DFT results

| Compound | Space group | System | Functional | Remark | Result |
|---|---|---|---|---|---|
| alpha-cadmium chromate | - | holes | r²SCAN + spin-orbit coupling | - | S (600 K, doping 1e+18 cm⁻³) 680 μV K⁻¹; S (600 K, doping 1e+19 cm⁻³) 482 μV K⁻¹; S (600 K, doping 1e+20 cm⁻³) 293 μV K⁻¹; S (600 K, doping 1e+21 cm⁻³) 152 μV K⁻¹ |
| Y2O2(CN2) | P63/mmc | electrons | r²SCAN + spin-orbit coupling | - | S (600 K, doping 1e+18 cm⁻³) -579 μV K⁻¹; S (600 K, doping 1e+19 cm⁻³) -383 μV K⁻¹; S (600 K, doping 1e+20 cm⁻³) -201 μV K⁻¹; S (600 K, doping 1e+21 cm⁻³) -98 μV K⁻¹ |
| AgCNH₂S₂ | I-42d | electrons | r²SCAN + spin-orbit coupling | - | S (600 K, doping 1e+18 cm⁻³) -606 μV K⁻¹; S (600 K, doping 1e+19 cm⁻³) -409 μV K⁻¹; S (600 K, doping 1e+20 cm⁻³) -218 μV K⁻¹; S (600 K, doping 1e+21 cm⁻³) -60 μV K⁻¹ |
| Mg₃SeS₂ | Cc | electrons | HSE06 + spin-orbit coupling | - | S (600 K, doping 1e+18 cm⁻³) -405 μV K⁻¹; S (600 K, doping 1e+19 cm⁻³) -215 μV K⁻¹; S (600 K, doping 1e+20 cm⁻³) -85 μV K⁻¹ |
| ScCuBa₂O₄ | P4/mmm | electrons | HSE06 + spin-orbit coupling | - | S (600 K, doping 1e+18 cm⁻³) -697 μV K⁻¹; S (600 K, doping 1e+19 cm⁻³) -499 μV K⁻¹; S (600 K, doping 1e+20 cm⁻³) -304 μV K⁻¹; S (600 K, doping 1e+21 cm⁻³) -127 μV K⁻¹ |
| Sc₆TeO₁₂ | R-3 | holes | r²SCAN + spin-orbit coupling | - | S (600 K, doping 1e+18 cm⁻³) 840 μV K⁻¹; S (600 K, doping 1e+19 cm⁻³) 641 μV K⁻¹; S (600 K, doping 1e+20 cm⁻³) 443 μV K⁻¹; S (600 K, doping 1e+21 cm⁻³) 246 μV K⁻¹ |
| ScY₅N₆ | C2/m | electrons | r²SCAN + spin-orbit coupling | The undoped crystal's own electrons and holes change the coefficient by 10 μV/K or more up to 10¹⁸ per cm³ at 600 K and up to 10¹⁹ at 900 K, and the second set's often at heavier doping and lower temperature too. Those values hang on the gap, and on giving electrons and holes the same relaxation time. r2SCAN usually makes a gap too narrow. HSE06 gives these bands a gap of 1.05 eV | S (600 K, doping 1e+18 cm⁻³) -470 μV K⁻¹; S (600 K, doping 1e+19 cm⁻³) -334 μV K⁻¹; S (600 K, doping 1e+20 cm⁻³) -154 μV K⁻¹; S (600 K, doping 1e+21 cm⁻³) -43 μV K⁻¹ |
| Sr₃CoC₃N₃ | P6₃/m | electrons | r²SCAN + spin-orbit coupling | The undoped crystal's own electrons and holes change the coefficient by 10 μV/K or more up to 10¹⁸ per cm³ at 900 K, and the second set's often at heavier doping and lower temperature too. Those values hang on the gap, and on giving electrons and holes the same relaxation time. r2SCAN usually makes a gap too narrow. HSE06 gives these bands a gap of 1.68 eV | S (600 K, doping 1e+18 cm⁻³) -576 μV K⁻¹; S (600 K, doping 1e+19 cm⁻³) -378 μV K⁻¹; S (600 K, doping 1e+20 cm⁻³) -190 μV K⁻¹; S (600 K, doping 1e+21 cm⁻³) -50 μV K⁻¹ |
| GaYO₃ | P6₃/mmc | holes | HSE06 + spin-orbit coupling | - | S (600 K, doping 1e+18 cm⁻³) 724 μV K⁻¹; S (600 K, doping 1e+19 cm⁻³) 527 μV K⁻¹; S (600 K, doping 1e+20 cm⁻³) 334 μV K⁻¹; S (600 K, doping 1e+21 cm⁻³) 180 μV K⁻¹ |
| AgCaP | P-62m | holes | r²SCAN + spin-orbit coupling | The undoped crystal's own electrons and holes change the coefficient by 10 μV/K or more up to 10¹⁸ per cm³ at 300 K, up to 10¹⁹ at 600 K and up to 10¹⁹ at 900 K, and the second set's often at heavier doping and lower temperature too. Those values hang on the gap, and on giving electrons and holes the same relaxation time. r2SCAN usually makes a gap too narrow. HSE06 gives these bands a gap of 0.18 eV | S (600 K, doping 1e+18 cm⁻³) 28 μV K⁻¹; S (600 K, doping 1e+19 cm⁻³) 99 μV K⁻¹; S (600 K, doping 1e+20 cm⁻³) 70 μV K⁻¹ |
| In₂BaO₄ | Pnma | electrons | r²SCAN + spin-orbit coupling | - | S (600 K, doping 1e+18 cm⁻³) -420 μV K⁻¹; S (600 K, doping 1e+19 cm⁻³) -229 μV K⁻¹; S (600 K, doping 1e+20 cm⁻³) -84 μV K⁻¹ |
| β-BaZrP₂O₈ | - | electrons | HSE06 + spin-orbit coupling | - | S (600 K, doping 1e+18 cm⁻³) -581 μV K⁻¹; S (600 K, doping 1e+19 cm⁻³) -384 μV K⁻¹; S (600 K, doping 1e+20 cm⁻³) -197 μV K⁻¹; S (600 K, doping 1e+21 cm⁻³) -57 μV K⁻¹ |
| alpha-potassium octahydrotriborate | - | electrons | r²SCAN + spin-orbit coupling | - | S (600 K, doping 1e+18 cm⁻³) -769 μV K⁻¹; S (600 K, doping 1e+19 cm⁻³) -570 μV K⁻¹; S (600 K, doping 1e+20 cm⁻³) -373 μV K⁻¹; S (600 K, doping 1e+21 cm⁻³) -180 μV K⁻¹ |
| ZnN₂H₆Se₄ | P2₁ | electrons | r²SCAN + spin-orbit coupling | - | S (600 K, doping 1e+18 cm⁻³) -615 μV K⁻¹; S (600 K, doping 1e+19 cm⁻³) -417 μV K⁻¹; S (600 K, doping 1e+20 cm⁻³) -221 μV K⁻¹; S (600 K, doping 1e+21 cm⁻³) -71 μV K⁻¹ |
| PdZnBi₂O₆ | R3 | holes | r²SCAN + spin-orbit coupling | The undoped crystal's own electrons and holes change the coefficient by 10 μV/K or more up to 10¹⁸ per cm³ at 600 K and up to 10¹⁹ at 900 K, and the second set's often at heavier doping and lower temperature too. Those values, of which some even have their sign reversed, hang on the gap, and on giving electrons and holes the same relaxation time. r2SCAN usually makes a gap too narrow. HSE06 gives these bands a gap of 1.74 eV | S (600 K, doping 1e+18 cm⁻³) 771 μV K⁻¹; S (600 K, doping 1e+19 cm⁻³) 608 μV K⁻¹; S (600 K, doping 1e+20 cm⁻³) 411 μV K⁻¹; S (600 K, doping 1e+21 cm⁻³) 216 μV K⁻¹ |
| Mg₇SiN₆ | Ibam | holes | r²SCAN + spin-orbit coupling | - | S (600 K, doping 1e+18 cm⁻³) 662 μV K⁻¹; S (600 K, doping 1e+19 cm⁻³) 464 μV K⁻¹; S (600 K, doping 1e+20 cm⁻³) 275 μV K⁻¹; S (600 K, doping 1e+21 cm⁻³) 131 μV K⁻¹ |
| delafossite AgLuO₂ | - | electrons | r²SCAN + spin-orbit coupling | - | S (600 K, doping 1e+18 cm⁻³) -518 μV K⁻¹; S (600 K, doping 1e+19 cm⁻³) -322 μV K⁻¹; S (600 K, doping 1e+20 cm⁻³) -144 μV K⁻¹; S (600 K, doping 1e+21 cm⁻³) -41 μV K⁻¹ |
| C₂H₂N₈O₃Pb | C2/c | electrons | r²SCAN + spin-orbit coupling | - | S (600 K, doping 1e+18 cm⁻³) -723 μV K⁻¹; S (600 K, doping 1e+19 cm⁻³) -524 μV K⁻¹; S (600 K, doping 1e+20 cm⁻³) -326 μV K⁻¹; S (600 K, doping 1e+21 cm⁻³) -132 μV K⁻¹ |
| Ni₄Zr₃Sb₂As₂ | I-42m | electrons | r²SCAN + spin-orbit coupling | The undoped crystal's own electrons and holes change the coefficient by 10 μV/K or more up to 10¹⁸ per cm³ at 600 K and up to 10¹⁹ at 900 K, and the second set's often at heavier doping and lower temperature too. Those values hang on the gap, and on giving electrons and holes the same relaxation time. r2SCAN usually makes a gap too narrow. HSE06 gives these bands a gap of 0.75 eV | S (600 K, doping 1e+18 cm⁻³) -516 μV K⁻¹; S (600 K, doping 1e+19 cm⁻³) -417 μV K⁻¹; S (600 K, doping 1e+20 cm⁻³) -248 μV K⁻¹; S (600 K, doping 1e+21 cm⁻³) -113 μV K⁻¹ |
| NaGaO2 | Pna21 | electrons | HSE06 + spin-orbit coupling | - | S (600 K, doping 1e+18 cm⁻³) -458 μV K⁻¹; S (600 K, doping 1e+19 cm⁻³) -264 μV K⁻¹; S (600 K, doping 1e+20 cm⁻³) -100 μV K⁻¹ |
| GaMg₂SbN₄ | Pmn2₁ | holes | r²SCAN + spin-orbit coupling | - | S (600 K, doping 1e+18 cm⁻³) 762 μV K⁻¹; S (600 K, doping 1e+19 cm⁻³) 563 μV K⁻¹; S (600 K, doping 1e+20 cm⁻³) 367 μV K⁻¹; S (600 K, doping 1e+21 cm⁻³) 184 μV K⁻¹ |
| NbBi₃O₇ | P-1 | holes | HSE06 + spin-orbit coupling | - | S (600 K, doping 1e+18 cm⁻³) 690 μV K⁻¹; S (600 K, doping 1e+19 cm⁻³) 492 μV K⁻¹; S (600 K, doping 1e+20 cm⁻³) 296 μV K⁻¹; S (600 K, doping 1e+21 cm⁻³) 112 μV K⁻¹ |
| BaAl(BO₃)F₂ (BABF) | P6₃/m | holes | HSE06 + spin-orbit coupling | The holes are so heavy that they may hop rather than move in bands, which the calculation assumes | S (600 K, doping 1e+18 cm⁻³) 854 μV K⁻¹; S (600 K, doping 1e+19 cm⁻³) 656 μV K⁻¹; S (600 K, doping 1e+20 cm⁻³) 457 μV K⁻¹; S (600 K, doping 1e+21 cm⁻³) 258 μV K⁻¹ |
| Rb₂U₂O₇ (rubidium diuranate) | P2₁/c | electrons | r²SCAN + spin-orbit coupling | - | S (600 K, doping 1e+18 cm⁻³) -673 μV K⁻¹; S (600 K, doping 1e+19 cm⁻³) -474 μV K⁻¹; S (600 K, doping 1e+20 cm⁻³) -276 μV K⁻¹; S (600 K, doping 1e+21 cm⁻³) -88 μV K⁻¹ |